Within PET-MAD-S 1.6 (machine-learned potential), AgBiSeF2 in No. 63 is found to have a heat of formation of -1.41 eV per atom.